Calculations on the gas-phase dissociative electron attachment e⁻ + AlBr3(OMe2) → AlBr2(OMe2) + Br⁻ with ωB97M-V//ωB97X-D3(BJ) (remark: not checked against measurements) yield a thermochemical onset at 0 K of 1.35 eV.